First-principles data

| compound | system | functional | remark | result |
|---|---|---|---|---|
| the aqueous cleavage of the Si-H bond of SiH(NH2)2-H (a cluster model of hydrogen-rich nitride or polysilazane) by F⁻ | 3 further explicit waters, etchant at 1 mol/L, an alternative to the lowest path found, associative path | r2SCAN-D4/SMD//B3LYP-D4 | this method missed its lab check | activation free energy at 25 °C (largest rise from the reactants or any earlier minimum) 76.0 kJ/mol |
| the aqueous oxidation of the Ge-Si bond of GeH3-SiH3 (a cluster model of SiGe) by ClO⁻ | 3 further explicit waters, etchant at 1 mol/L, one-step oxidation | DLPNO-CCSD(T)/CBS//B3LYP-D4 plus ωB97M-V/SMD solvation | this method missed its lab check; only the oxidant's O transfer was searched, and its Cl transfer may be much faster; ωB97M-V's barriers for Ge and SiGe are far above those from measured etch rates | activation free energy at 25 °C (largest rise from the reactants or any earlier minimum) 59.8 kJ/mol; decadic logarithm of the Eyring–Polanyi rate per bond in s⁻¹ at 25 °C with etchant at 1 mol dm⁻³ 2.3 |
| aqueous ClO⁻ oxidation of the corner SiF-Si bond on an H-terminated Si10 cage representing Si(111) | 3 additional explicit water molecules, 1 M etchant, single-step oxidation, alternative to the lowest pathway found | r2SCAN-D4/SMD//B3LYP-D4 | this method missed its lab check; rough, as a constrained structure stands in for a saddle; only the oxidant's O transfer was searched, and its Cl transfer may be much faster | activation free energy at 25 °C (largest rise from the reactants or any earlier minimum) 45.0 kJ/mol |
| W–O bond cleavage in WO₂(OH)-OWO₂OH (a cluster model of WO₃) by HF in aqueous solution | 4 added explicit waters, c(etchant) = 1 mol/L, via initial addition of the new group to the metal | ωB97M-V/C-PCM//B3LYP-D4 | this method missed its lab check; the metal has fewer neighbors than in many solids, so may react far more easily than its film; the metal may hold too few waters; ωB97M-V's barriers on metals are below measured ones; forms with a further bridge, which can be much lower, were left out | activation free energy at 25 °C (largest rise from the reactants or any earlier minimum) 57.5 kJ/mol; decadic logarithm of the Eyring–Polanyi rate per bond in s⁻¹ at 25 °C with etchant at 1 mol dm⁻³ 2.7 |
| hydrolysis of the Ge–O bond in the GeO₂ cluster model Ge(OH)₃-OGe(OH)₃ by H2O in aqueous solution | neat H₂O, 2 added explicit H₂O, associative route other than the lowest-lying one located | LC-ωPBE-D3(BJ)/SMD//B3LYP-D4 | this method missed its lab check | activation free energy at 25 °C (largest rise from the reactants or any earlier minimum) 63.3 kJ/mol |
| Ta–O bond cleavage in TaO(OH)₂-OTaO(OH)₂ (a cluster model of Ta₂O₅) by HF in aqueous solution | 3 added explicit waters, c(etchant) = 1 mol/L, via initial addition of the new group to the metal | ωB97M-V/C-PCM//B3LYP-D4 | this method missed its lab check; the metal has fewer neighbors than in many solids, so may react far more easily than its film; the metal may hold too few waters; ωB97M-V's barriers on metals are below measured ones; forms with a further bridge, which can be much lower, were left out | activation free energy at 25 °C (largest rise from the reactants or any earlier minimum) 77.9 kJ/mol; decadic logarithm of the Eyring–Polanyi rate per bond in s⁻¹ at 25 °C with etchant at 1 mol dm⁻³ -0.9 |
| Sc–N bond cleavage in Sc(OH)F(H₂O)-NHSc(OH)₂(H₂O) (a cluster model of ScN) by H₃PO₄ in aqueous solution | 3 added explicit waters, c(etchant) = 1 mol/L, via initial addition of the new group to the metal | ωB97M-V/C-PCM//B3LYP-D4 | this method missed its lab check; the metal has fewer neighbors than in many solids, so may react far more easily than its film; the metal may hold too few waters; ωB97M-V's barriers on metals are below measured ones; forms with a further bridge, which can be much lower, were left out | ΔG‡(25 °C, largest rise from reactants or any earlier minimum, incl. off-path) 55.3 kJ/mol; decadic logarithm of the Eyring–Polanyi rate per bond in s⁻¹ at 25 °C with etchant at 1 mol dm⁻³ 3.1 |
| aqueous-phase scission of the silicon–oxygen bond in SiF₃-OSiH₃ (a molecular model for SiO₂) by the OH⁻ ion | 4 extra explicit H2O, [etchant] = 1 M, associative pathway | PBE0-D3(BJ)/SMD//B3LYP-D4 | this method missed its lab check | activation free energy at 25 °C (largest rise from the reactants or any earlier minimum) 64.0 kJ/mol; decadic logarithm of the Eyring–Polanyi rate per bond in s⁻¹ at 25 °C with etchant at 1 mol dm⁻³ 1.6 |
| aqueous oxidation of the Si-B bond of Si(OH)3-BH3⁻ (a cluster model of boron-doped silicon) by HO2⁻ | 3 additional explicit water molecules, 1 M etchant, single-step oxidation | DLPNO-CCSD(T)/CBS//B3LYP-D4 plus ωB97M-V/SMD solvation | this method missed its lab check; continuum solvation is poor at so high a charge | activation free energy at 25 °C (largest rise from the reactants or any earlier minimum) 68.8 kJ/mol; decadic logarithm of the Eyring–Polanyi rate per bond in s⁻¹ at 25 °C with etchant at 1 mol dm⁻³ 0.7 |
| aqueous-phase silicon–oxygen bond scission by H₃PO₄ in silicon oxynitride modeled as the Si(OSiH₃)₂(NH₂)-OSiH₃ cluster | 1 M etchant plus 3 more explicit water molecules, associative channel, second alternative to the lowest channel identified | ωB97M-V/C-PCM//B3LYP-D4 | this method missed its lab check | activation free energy at 25 °C (largest rise from the reactants or any earlier minimum) 62.4 kJ/mol |
| aqueous cleavage of the Ge-Ge bond of Ge(GeH₃)₃-GeH₃ (a cluster model of germanium) by acid hydrolysis with H₃O⁺ | dissociative alternative pathway (not the lowest found), 3 added explicit waters, etchant concentration 1 M | r2SCAN-D4/SMD//B3LYP-D4 | this method missed its lab check; rough, as a constrained structure stands in for a saddle; ωB97M-V's barriers for Ge and SiGe are far above those from measured etch rates | activation free energy at 25 °C (largest rise from the reactants or any earlier minimum) 183.2 kJ/mol |
| breaking of the Ta-O bond in a cluster model of Ta₂O₅, TaO(OH)₂-OTaO(OH)₂, on reaction with F⁻ in the aqueous phase | 6 added explicit waters, c(etchant) = 1 mol/L, via initial addition of the new group to the metal | r2SCAN-D4/SMD//B3LYP-D4 | this method missed its lab check; the metal has fewer neighbors than in many solids, so may react far more easily than its film; the metal may hold too few waters; ωB97M-V's barriers on metals are below measured ones; forms with a further bridge, which can be much lower, were left out | activation free energy at 25 °C (largest rise from the reactants or any earlier minimum) 51.1 kJ/mol; decadic logarithm of the Eyring–Polanyi rate per bond in s⁻¹ at 25 °C with etchant at 1 mol dm⁻³ 3.8 |
| the aqueous cleavage of the Ga-O bond of Ga(OH)2(H2O)-OZn(OH)(H2O)2 (a cluster model of an oxide of In, Ga, Zn or Sn, such as IGZO or ITO) by HCl | 3 further explicit waters, etchant at 1 mol/L, its parts already together, a path on which the metal first binds the new group | ωB97M-V/C-PCM//B3LYP-D4 | this method missed its lab check; the metal has fewer neighbors than in many solids, so may react far more easily than its film; the metal may hold too few waters; ωB97M-V's barriers on metals are below measured ones; forms with a further bridge, which can be much lower, were left out | activation free energy at 25 °C (largest rise from the reactants or any earlier minimum) 56.0 kJ/mol; log10 of the Eyring rate constant per bond (s⁻¹) at 25 °C and 1 M preassociated etchant 3.0 |
| the aqueous cleavage of the Si-Si bond of Si(SiH3)(OH)2-SiH3 (a cluster model of silicon) by HF2⁻ | 1 further explicit water, etchant at 1 mol/L, associative path | DLPNO-CCSD(T)/CBS//B3LYP-D4 plus ωB97M-V/SMD solvation | this method missed its lab check; with so few waters the barrier may be far off | activation free energy at 25 °C (largest rise from the reactants or any earlier minimum) 57.2 kJ/mol; decadic logarithm of the Eyring–Polanyi rate per bond in s⁻¹ at 25 °C with etchant at 1 mol dm⁻³ 2.8 |
| aqueous-phase scission of the silicon–oxygen bond in SiF₃-OSiH₃ (a molecular model for SiO₂) by the HF₂⁻ ion | 2 additional explicit water molecules, 1 M etchant, associative pathway, not the lowest path found | LC-ωPBE-D3(BJ)/SMD//B3LYP-D4 | this method missed its lab check; rough, as a constrained structure stands in for a saddle | activation free energy at 25 °C (largest rise from the reactants or any earlier minimum) 31.4 kJ/mol |
| cleavage by aqueous HF of the Ge–N bond in a GeF₃-NHGe(OH)₃ cluster modeling the oxidized surface of germanium nitride | 3 extra explicit H2O, [etchant] = 1 M, associative pathway | LC-ωPBE-D3(BJ)/SMD//B3LYP-D4 | this method missed its lab check | ΔG‡(25 °C, largest rise from reactants or any earlier minimum, incl. off-path) 56.5 kJ/mol; decadic logarithm of the Eyring–Polanyi rate per bond in s⁻¹ at 25 °C with etchant at 1 mol dm⁻³ 2.9 |
| aqueous oxidation of the Si-H bond of Si(SiH3)(NH2)(OH)-H (a cluster model of silicon with nitrogen) by HO2⁻ | extra explicit H2O: 3, etchant: 1 mol/L, reaction type: multistep oxidation | ωB97M-V/SMD//B3LYP-D4 | this method missed its lab check; probably overstates the barrier, as another protonated group would leave first; B3LYP-D4 and ωB97M-V disagree, so the saddle may be misplaced; probably too high, as this functional overestimates saddles with a long O-O bond | ΔG‡(25 °C, largest rise from reactants or any earlier minimum, incl. off-path) 65.2 kJ/mol; decadic logarithm of the Eyring–Polanyi rate per bond in s⁻¹ at 25 °C with etchant at 1 mol dm⁻³ 1.4 |
| Hf–O bond cleavage in Hf(OH)F₂-OHf(OH)₃ (a cluster model of HfO₂) by H₃PO₄ in aqueous solution | 3 addl. explicit H2O, 1 M etchant, alt. path (not lowest found), ligand association at the metal first | ωB97M-V/C-PCM//B3LYP-D4 | this method missed its lab check; the metal has fewer neighbors than in many solids, so may react far more easily than its film; the metal may hold too few waters; ωB97M-V's barriers on metals are below measured ones; forms with a further bridge, which can be much lower, were left out | activation free energy at 25 °C (largest rise from the reactants or any earlier minimum) 87.0 kJ/mol |
| reaction of H₃PO₄ with SiF-O in water that breaks its Si-O bond at a corner of the prism Si₆O₉, on the edge between the two triangles, with H at the other corners (cluster model of SiO₂) | 3 extra explicit H2O, [etchant] = 1 M, associative pathway | ωB97M-V/C-PCM//B3LYP-D4 | this method missed its lab check; the vibrations don't confirm a saddle | activation free energy at 25 °C (largest rise from the reactants or any earlier minimum) 70.2 kJ/mol; decadic logarithm of the Eyring–Polanyi rate per bond in s⁻¹ at 25 °C with etchant at 1 mol dm⁻³ 0.5 |
| aqueous oxidation of the Si-As bond of SiH2(OH)-AsH2 (a cluster model of arsenic-doped silicon) by H2O2 with HF | extra explicit H2O: 3, etchant: 1 M and preassociated, oxidation: multistep | ωB97M-V/SMD//B3LYP-D4 | this method missed its lab check | activation free energy at 25 °C (largest rise from the reactants or any earlier minimum) 86.1 kJ/mol; log10 of the Eyring rate constant per bond (s⁻¹) at 25 °C and 1 M preassociated etchant -2.3 |
| the aqueous cleavage of the Si-N bond of SiCl(OH)2-NHSiH3 (a cluster model of nitride with leftover Cl) by HF with H3PO4 | 3 further explicit waters, etchant at 1 mol/L, its parts already together, an alternative to the lowest path found, associative path | r2SCAN-D4/SMD//B3LYP-D4 | this method missed its lab check; ωB97M-V's Si-N barriers are far below those from measured etch rates | activation free energy at 25 °C (largest rise from the reactants or any earlier minimum) 44.2 kJ/mol |
| Si–Si cleavage through H₃PO₄-assisted water attack on SiHF₂-SiH₃ (a molecular model of silicon) in aqueous solution | 3 additional explicit water molecules, 1 M etchant, associative pathway, not the lowest path found | ωB97M-V/C-PCM//B3LYP-D4 | this method missed its lab check | activation free energy at 25 °C (largest rise from the reactants or any earlier minimum) 121.2 kJ/mol |
| Sn–O bond cleavage in SnF₃-OSn(OH)₃ (a cluster model of SnO₂) by H₃PO₄ in aqueous solution | 3 added explicit waters, c(etchant) = 1 mol/L, via initial addition of the new group to the metal | PBE0-D3(BJ)/SMD//B3LYP-D4 | this method missed its lab check; rough, as its top isn't a saddle; the metal has fewer neighbors than in many solids, so may react far more easily than its film; the metal may hold too few waters; ωB97M-V's barriers on metals are below measured ones; forms with a further bridge, which can be much lower, were left out | activation free energy at 25 °C (largest rise from the reactants or any earlier minimum) 64.0 kJ/mol; decadic logarithm of the Eyring–Polanyi rate per bond in s⁻¹ at 25 °C with etchant at 1 mol dm⁻³ 1.6 |
| Si–O bond cleavage in Si(OH)₃-OSiH₃ (a cluster model of SiO₂) by H₃PO₄ in aqueous solution | 6 extra explicit H2O, [etchant] = 1 M, associative pathway | ωB97M-V/SMD//B3LYP-D4 | this method missed its lab check | activation free energy at 25 °C (largest rise from the reactants or any earlier minimum) 65.3 kJ/mol; decadic logarithm of the Eyring–Polanyi rate per bond in s⁻¹ at 25 °C with etchant at 1 mol dm⁻³ 1.4; log_10 of the per-bond second-order Eyring rate constant (M⁻¹ s⁻¹) at 25 °C in the dilute limit 1.4 |
| oxidation of the Si–H bond in the SiGe cluster model SiH(GeH₃)(OH)–H by H₂O₂ in aqueous solution | microsolvated by 3 additional H2O, etchant at 1 M, multistep oxidative route, not the lowest identified | ωB97M-V/SMD//B3LYP-D4 | this method missed its lab check; probably too high, as this functional overestimates saddles with a long O-O bond | activation free energy at 25 °C (largest rise from the reactants or any earlier minimum) 133.1 kJ/mol |
| aqueous cleavage of the Ge-Ge bond of Ge(OH)-Ge at a corner of a ten-atom cage cut from germanium and capped with H, as on a (111) face (a cluster model of germanium) by water | pure water, 3 explicit water molecules added, via the associative pathway | ωB97M-V/SMD//B3LYP-D4 | this method missed its lab check; ωB97M-V's barriers for Ge and SiGe are far above those from measured etch rates | activation free energy at 25 °C (largest rise from the reactants or any earlier minimum) 139.5 kJ/mol; common logarithm of the transition-state theory (TST) rate per bond per second in pure water at 25 °C -11.6 |
| aqueous cleavage of the Si-B bond of SiH2(OH)-BH3⁻ (a cluster model of boron-doped silicon) by F⁻ with NH4⁺ | with 3 extra waters treated explicitly, 1 mol L⁻¹ preassembled etchant, direct pathway involving no adduct | ωB97M-V/SMD//B3LYP-D4 | this method missed its lab check | activation free energy at 25 °C (largest rise from the reactants or any earlier minimum) 125.7 kJ/mol; log10 of the Eyring rate constant per bond (s⁻¹) at 25 °C and 1 M preassociated etchant -9.2 |
| Mo-N bond-breaking reaction in wet etching of an oxidized molybdenum nitride surface (modeled as the cluster MoO₂(OH)-NHMoO₂OH) by aqueous HF₂⁻ | 3 added explicit waters, c(etchant) = 1 mol/L, via initial addition of the new group to the metal | LC-ωPBE-D3(BJ)/SMD//B3LYP-D4 | this method missed its lab check; another path, with a much lower barrier, may be taken instead; the metal has fewer neighbors than in many solids, so may react far more easily than its film; the metal may hold too few waters; ωB97M-V's barriers on metals are below measured ones; forms with a further bridge, which can be much lower, were left out | activation free energy at 25 °C (largest rise from the reactants or any earlier minimum) 24.9 kJ/mol; decadic logarithm of the Eyring–Polanyi rate per bond in s⁻¹ at 25 °C with etchant at 1 mol dm⁻³ 8.4 |
| the aqueous cleavage of the Si-O bond of Si(C(CH3)3)(CH3)2-OSiH3 (a cluster model of a silylated oxide or low-k film) by HF2⁻ | 3 further explicit waters, etchant at 1 mol/L, direct path with no adduct | r2SCAN-D4/SMD//B3LYP-D4 | this method missed its lab check | activation free energy at 25 °C (largest rise from the reactants or any earlier minimum) 101.5 kJ/mol; decadic logarithm of the Eyring–Polanyi rate per bond in s⁻¹ at 25 °C with etchant at 1 mol dm⁻³ -5.0 |
| aqueous-phase oxidation of In(OH)₂(H₂O)-PH₂ (a model cluster for InP) with H₂O₂ at the In-P bond | 4 further explicit waters, etchant at 1 mol/L, a second alternative to the lowest path found, multistep oxidation | ωB97M-V/C-PCM//B3LYP-D4 | this method missed its lab check; probably too high, as this functional overestimates saddles with a long O-O bond; the metal has fewer neighbors than in many solids, so may react far more easily than its film; the metal may hold too few waters; ωB97M-V's barriers on metals are below measured ones | activation free energy at 25 °C (largest rise from the reactants or any earlier minimum) 135.5 kJ/mol |
| Si–Si bond breaking by HF attack on SiF₃-SiH(SiH₃)₂ in water (cluster model for Si) | 3 additional explicit water molecules, 1 M etchant, associative pathway, not the lowest path found | ωB97M-V/SMD//B3LYP-D4 | this method missed its lab check | activation free energy at 25 °C (largest rise from the reactants or any earlier minimum) 87.2 kJ/mol |
| the aqueous oxidation of the Si-Ge bond of Si(GeH3)2(OH)-GeH3 (a cluster model of SiGe) by H2O2 with HF | 3 further explicit waters, etchant at 1 mol/L, its parts already together, multistep oxidation | ωB97M-V/SMD//B3LYP-D4 | this method missed its lab check; a structure keeps a stray imaginary mode; ωB97M-V's barriers for Ge and SiGe are far above those from measured etch rates | activation free energy at 25 °C (largest rise from the reactants or any earlier minimum) 93.1 kJ/mol; log10 of the Eyring rate constant per bond (s⁻¹) at 25 °C and 1 M preassociated etchant -3.5 |